DFT results

Calculations on BaGdAuSe3 (Cmcm) with r2SCAN+rVV10 yield an electrons per atom (filled shells, Ba 5p) of 6.0, a band centre from the valence band top (filled shells, Ba 5p) of -13.05 eV, an electrons per atom (filled shells, Gd 5d) of 1.9, an electrons per atom (filled shells, Gd 4f) of 7.1, a band centre from the valence band top (filled shells, Gd 4f) of -5.06 eV and an electrons per atom (filled shells, Au 5d) of 9.6.

With DFT-r2SCAN, we obtain for LaFeSn2 (P-1) an electrons per atom (filled shells, La 5d) of 2.2, a band centre from the Fermi level (filled shells, La 5d) of -2.18 eV, an electrons per atom (filled shells, La 4f) of 0.2, a band centre from the Fermi level (filled shells, La 4f) of -1.42 eV, an electrons per atom (filled shells, Fe 3d) of 6.8 and a band centre from the Fermi level (filled shells, Fe 3d) of -2.44 eV.

Calculations on CuSbS (Pnma) with DFT-r2SCAN yield an electrons per atom (filled shells, S 3p) of 4.8 and a band centre from the Fermi level (filled shells, S 3p) of -4.60 eV.

With DFT-r2SCAN, we obtain for IrPt3Sn4 (P2/m) an electrons per atom (filled shells, Ir 5d) of 8.2, a band centre from the Fermi level (filled shells, Ir 5d) of -2.75 eV, an electrons per atom (filled shells, Pt 5d) of 9.0, a band centre from the Fermi level (filled shells, Pt 5d) of -3.78 eV, an electrons per atom (filled shells, Sn 5s) of 1.5 and a band centre from the Fermi level (filled shells, Sn 5s) of -7.78 eV.

With DFT-r2SCAN, we obtain for CuMgVO4 (Cmcm) an electrons per atom (filled shells, Cu 3d) of 9.7, a band centre from the valence band top (filled shells, Cu 3d) of -0.93 eV, an electrons per atom (filled shells, V 3d) of 3.0, a band centre from the valence band top (filled shells, V 3d) of -5.29 eV, an electrons per atom (filled shells, O 2p) of 5.0 and a band centre from the valence band top (filled shells, O 2p) of -4.72 eV.

With DFT-r2SCAN, we obtain for RuIr3Si2 (Pmc21) an electrons per atom (filled shells, Ru 4d) of 7.4, a band centre from the Fermi level (filled shells, Ru 4d) of -2.76 eV, an electrons per atom (filled shells, Ir 5d) of 8.0, a band centre from the Fermi level (filled shells, Ir 5d) of -3.65 eV, an electrons per atom (filled shells, Si 3p) of 2.7 and a band centre from the Fermi level (filled shells, Si 3p) of -5.31 eV.

Calculations on Sc2Pd7Au3 (Fmmm) with DFT-r2SCAN yield an electrons per atom (filled shells, Sc 3d) of 1.7, a band centre from the Fermi level (filled shells, Sc 3d) of -2.82 eV, an electrons per atom (filled shells, Pd 4d) of 9.4, a band centre from the Fermi level (filled shells, Pd 4d) of -2.55 eV, an electrons per atom (filled shells, Au 5d) of 9.7 and a band centre from the Fermi level (filled shells, Au 5d) of -4.52 eV.

With DFT-r2SCAN, we obtain for Ta4CrMn (P4/mmm) an electrons per atom (filled shells, Ta 5d) of 4.0, a band centre from the Fermi level (filled shells, Ta 5d) of -2.19 eV, an electrons per atom (filled shells, Cr 3d) of 5.3, a band centre from the Fermi level (filled shells, Cr 3d) of -1.40 eV, an electrons per atom (filled shells, Mn 3d) of 6.0 and a band centre from the Fermi level (filled shells, Mn 3d) of -1.76 eV.

With DFT-r2SCAN, we obtain for MgTi5Pd6 (Immm) an electrons per atom (filled shells, Ti 3d) of 2.8, a band centre from the Fermi level (filled shells, Ti 3d) of -1.90 eV, an electrons per atom (filled shells, Pd 4d) of 9.3 and a band centre from the Fermi level (filled shells, Pd 4d) of -3.86 eV.

With r2SCAN+rVV10, we obtain for Na3LiPu2Se6 (C2/m) an electrons per atom (filled shells, Pu 6d) of 2.4, an electrons per atom (filled shells, Pu 5f) of 5.1, a band centre from the valence band top (filled shells, Pu 5f) of -1.35 eV, an electrons per atom (filled shells, Se 4p) of 4.7 and a band centre from the valence band top (filled shells, Se 4p) of -1.73 eV.

With DFT-r2SCAN, we obtain for Y2Ni16Ga (R3m) an electrons per atom (filled shells, Y 4d) of 2.3, a band centre from the Fermi level (filled shells, Y 4d) of -2.86 eV, an electrons per atom (filled shells, Ni 3d) of 8.8, a band centre from the Fermi level (filled shells, Ni 3d) of -2.08 eV, an electrons per atom (filled shells, Ga 4s) of 1.3 and a band centre from the Fermi level (filled shells, Ga 4s) of -7.76 eV.

With DFT-r2SCAN, we obtain for LaNiRh2B (P4/mmm) an electrons per atom (filled shells, Rh 4d) of 8.3, a band centre from the Fermi level (filled shells, Rh 4d) of -3.08 eV, an electrons per atom (filled shells, B 2p) of 2.5 and a band centre from the Fermi level (filled shells, B 2p) of -4.64 eV.